Q: What does PBEsol give for the band of the bend of OH bonded to Si (mixed with the C-C stretch of CH3 bonded to C; the lower in wavenumber of 2 such; 2 modes per cell) at the reacting site after the step O-SiMe3* + SiH2(NEt2)2 → O-SiH2(NEt2)* + SiMe3(NEt2) (earlier: SiMe3(NMe2) binds at O-H and loses NMe2 as HNMe2) on hydroxylated α-cristobalite SiO$_{2}$(101) (single silanols, 4.9 OH/nm²) (1.6 nm² cell) (remark: such values missed their lab check in r2SCAN+rVV10; the product may have lower forms)?
A: The harmonic wavenumber (intensity-weighted mean) is 1034 cm-1.

Task: estimate the r²SCAN+rVV10 result for the band of the O-H stretch of weakly hydrogen-bonded OH bonded to two Hf (the higher in wavenumber of 2 such; 2 modes per cell) at the reacting site after the step O-H* + HfCl4 → O-HfCl3* + HCl on HfO$_{2}$ (amorphous, surface OH: 6.7 nm⁻²) (1.2 nm² cell) (remark: such values missed their lab check in r2SCAN+rVV10; one small patch, and a learned potential made the glass; the product may have lower forms).
Answer: harmonic wavenumber (intensity-weighted mean) 3737 cm-1 and harmonic wavenumber with D in place of H 2720 cm-1

Q: What does HSE06-D3(BJ) give for the band of the scissor of NH2 bonded to Si (2 modes per cell) at the reacting site before the step N-H* + SiMe3(NMe2) → N-SiMe3* + HNMe2 on β-Si$_{3}$N$_{4}$(10-10) covered with NH$_{2}$ (4.5 nm⁻²) and NH (4.5 nm⁻²) (1.3 nm² cell) (remark: such values missed their lab check in r2SCAN+rVV10)?
A: The harmonic wavenumber (intensity-weighted mean) is 1593 cm-1.

Q: What does HSE06 at r²SCAN's lattice give for a B substitutional on Ga paired with a Cu substitutional on Ga (B$_{\mathrm{Ga}}$–Cu$_{\mathrm{Ga}}$) in cubic gallium arsenide (charge -2, Cs symmetry, local vibrational mode: the highest of 3)?
A: The harmonic wavenumber (64-site cell, one k-point) is 550 cm-1.

Task: estimate the RPBE at r²SCAN's lattice result for a P substitutional on Se (P$_{\mathrm{Se}}$) in zinc-blende ZnSe (F-43m) (charge -1, Td symmetry, local vibrational mode: the only one, 3-fold degenerate).
Answer: harmonic wavenumber (64-site cell, one k-point) 374 cm-1

Task: estimate the rev-vdW-DF2 result for the band of the less bonded S-H stretch of hydrogen-bonded SH2 bonded to Zn (one mode per cell) on H$_{2}$S/zb-ZnS(110) (one molecule per top-layer Zn, 1/3 dissociated into SH and H) (1.2 nm² cell).
Answer: harmonic wavenumber 2334 cm-1

Q: What does RPBE at r²SCAN's lattice give for an O vacancy paired with a H interstitial defect (V$_{\mathrm{O}}$–H$_{\mathrm{i}}$) in cubic scandium oxide (Ia-3) (charge -1, C1 symmetry, local vibrational mode: the highest of 3)?
A: The harmonic wavenumber (80-site cell, one k-point) is 1552 cm-1.

Q: What does r²SCAN give for a Mg substitutional on In paired with a H interstitial defect (Mg$_{\mathrm{In}}$–H$_{\mathrm{i}}$) in zinc-blende indium phosphide (charge 0, C3v symmetry, local vibrational mode: the 4th highest of 8, mostly of atoms other than the defect's H and Mg) (remark: the cell may be too small; may lie within the host's longitudinal optical band)?
A: The harmonic wavenumber is 346 cm-1.

Task: estimate the PBEsol at r²SCAN's lattice result for a substitutional As atom paired with the C self-interstitial (As$_{\mathrm{C}}$–C$_{\mathrm{i}}$) in cubic diamond (carbon) (charge +2, C1 but nearly Cs symmetry, local vibrational mode: the 3rd highest of 3 found about its light atoms, mostly of atoms other than the defect's C).
Answer: harmonic wavenumber 1439 cm-1

Q: What does PBEsol at r²SCAN's lattice give for a C substitutional on N paired with a Li substitutional on Al (C$_{\mathrm{N}}$–Li$_{\mathrm{Al}}$) in wurtzite aluminum nitride (P6$_{3}$mc) (charge -2, C3v symmetry, local vibrational mode: the only one, mostly of atoms other than the defect's C and Li, in a phonon gap) (remark: its lab check passed, but had no case like this)?
A: The harmonic wavenumber is 581 cm-1.

Q: What does r²SCAN+rVV10 give for a loss peak (mostly the symmetric C-H stretch of CH3 bonded to Al and Rh) in the infrared difference spectrum (after less before, reacting groups only, field normal to the surface, 20 cm-1 line width) of the step Cl* + AlMe2* → AlMe2Cl (earlier: AlMe2Cl monomer dissociates at its bond to Cl) on clean Rh(111) (1.0 nm² cell) (remark: such values missed their lab check in r2SCAN+rVV10; the product may have lower forms)?
A: The harmonic wavenumber is 2948 cm-1.

Q: What does rev-vdW-DF2 give for the band of the rock of CH3 bonded to Al (the lower in wavenumber of 2 such; 2 modes per cell) at the reacting site before the step O-H* + O-AlMe2* → (O)2AlMe* + CH4 (earlier: AlMe3 monomer binds at O-H and loses Me as CH4) on InGaZnO$_{4}$ (amorphous, surface OH: 6.9 nm⁻²) (1.2 nm² cell) (remark: such values missed their lab check in r2SCAN+rVV10; one small patch, and a learned potential made the glass)?
A: The harmonic wavenumber (intensity-weighted mean) is 584 cm-1.

Task: estimate the HSE06 at r²SCAN's lattice result for a F substitutional on O paired with a Si substitutional on Ge (F$_{\mathrm{O}}$–Si$_{\mathrm{Ge}}$) in α-quartz germanium dioxide (charge +1, C1 symmetry, local vibrational mode: the 2nd highest of 9) (remark: its lab check passed, but had no case like this; may lie within the host's longitudinal optical band).
Answer: harmonic wavenumber 1058 cm-1

Task: estimate the r²SCAN+rVV10 result for the band of the symmetric Si-C stretch of CH3 bonded to Si (one mode per cell) at the reacting site before the step O-SiMe3* + AlMe3 → O-AlMe2* + SiMe4 (earlier: SiMe3(NMe2) binds at O-H and loses NMe2 as HNMe2) on hydroxylated α-Al2O3(0001), with 15.3 bridging OH per nm² (1.4 nm² cell) (remark: such values missed their lab check in r2SCAN+rVV10).
Answer: harmonic wavenumber 639 cm-1

Task: estimate the r²SCAN+rVV10 result for the band of the Ge-Si stretch of SiH2 bonded to Cl and Ge (one mode per cell) at the reacting site after the step SiH2Cl2(g) → SiH2Cl* + Cl* (at two bonded surface atoms (bare Si and bare Ge)) on otherwise H-terminated Si(110) (1.3 nm² cell) (remark: the product may have lower forms; less sure, as it couples to atoms that were held).
Answer: harmonic wavenumber 328 cm-1 and harmonic wavenumber with D in place of H 316 cm-1

Task: estimate the RPBE at r²SCAN's lattice result for a N substitutional on O paired with a H interstitial defect (N$_{\mathrm{O}}$–H$_{\mathrm{i}}$) in cassiterite (tin dioxide) (charge 0, Cs symmetry, local vibrational mode: the 2nd highest of 4, a bend or wag of H across its bond to N).
Answer: harmonic wavenumber 1196 cm-1

Q: What does HSE06 at r²SCAN's lattice give for a F substitutional on O paired with a Si substitutional on Y (F$_{\mathrm{O}}$–Si$_{\mathrm{Y}}$) in cubic yttrium oxide (Ia-3) (charge 0, C1 symmetry, local vibrational mode: the 3rd highest of 3) (remark: its lab check passed, but had no case like this)?
A: The harmonic wavenumber is 711 cm-1.

Q: What does r²SCAN give for Si on the C site paired with a Ti substitutional on Si (Si$_{\mathrm{C}}$–Ti$_{\mathrm{Si}}$) in 4H-silicon carbide (4H polytype, charge +3, Cs symmetry, local vibrational mode: the 6th highest of 6, mostly of atoms other than the defect's Si, in a phonon gap) (remark: its lab check passed, but had no case like this; the ground state's spin is unsure)?
A: The harmonic wavenumber is 647 cm-1.

Q: What does PBEsol give for the band of the skeletal bend at N bonded to two C, Ge and Hf (mixed with the Ge-N stretch of N bonded to two C, Ge and Hf; skeletal bend at Hf bonded to two Ge and three N; the 2nd highest in wavenumber of 3 such; 3 modes per cell) at the reacting site after the step Hf(NEtMe)4 → Hf(NEtMe)3* + NEtMe* on bare Ge(100), with buckled dimers (p(2×2)) (1.3 nm² cell) (remark: another conformer than in r2SCAN+rVV10; the product may have lower forms)?
A: The harmonic wavenumber (intensity-weighted mean) is 442 cm-1.

Task: estimate the rev-vdW-DF2 result for the band of the antisymmetric deformation of CH3 bonded to Al and Ir (the higher in wavenumber of 2 such; one mode per cell) at the reacting site before the step Cl* + AlMe2* → AlMe2Cl (earlier: AlMe2Cl monomer dissociates at its bond to Cl) on clean Ir(111) (1.0 nm² cell) (remark: such values missed their lab check in r2SCAN+rVV10).
Answer: harmonic wavenumber 1421 cm-1

Q: What does r²SCAN+rVV10 give for a gain peak (mostly the bend of OH bonded to two Zr) in the infrared difference spectrum (after less before, reacting groups only, field normal to the surface, 20 cm-1 line width) of the step O-H* + SiMe3(NMe2) → O-SiMe3* + HNMe2 on hydroxylated monoclinic ZrO$_{2}$(001) slab carrying 7.5 bridging OH groups per square nanometer (1.1 nm² cell) (remark: such values missed their lab check in r2SCAN+rVV10; the product may have lower forms)?
A: The harmonic wavenumber is 1081 cm-1.

Q: What does PBEsol give for the band of the C-H stretch of CH bonded to two C and Ru (8 modes per cell) at the reacting site after the step RuCp2 → C10H9Ru* + H* (RuCp2 dissociates at a C-H bond of a ring) on Ru(0001), with a quarter layer of O in hcp hollows (2×2) (1.0 nm² cell) (remark: such values missed their lab check in r2SCAN+rVV10; the product may have lower forms)?
A: The harmonic wavenumber (intensity-weighted mean) is 3152 cm-1.

Task: estimate the r²SCAN+rVV10 result for the band of the bend of GeH bonded to Ge and two Si (2 modes per cell) at the reacting site before the step O-H* + MoO2Cl2 → O-MoO2Cl* + HCl on Si$_{0.5}$Ge$_{0.5}$(100) dimer row with OH on Si and H on Ge in every dimer, alternating side to side (1.2 nm² cell) (remark: one random arrangement of the alloy).
Answer: harmonic wavenumber (intensity-weighted mean) 562 cm-1 and harmonic wavenumber with D in place of H 401 cm-1